According to r²SCAN+rVV10, monoclinic C6H18I2N2Pd (space group No. 12) (remark: doubtful) has a mean bond length between the I site and its 3 nearest neighbours of 2.725 Å.